Dy3BeCrS7 [P6_3]
functional: r2SCAN and HSE06
remark: signs depend on the cell's orientation
piezoelectric coefficient d14: -1.0 pC/N
piezoelectric coefficient d15: 5.9 pC/N
piezoelectric coefficient d31: 1.7 pC/N
piezoelectric coefficient d33: -6.7 pC/N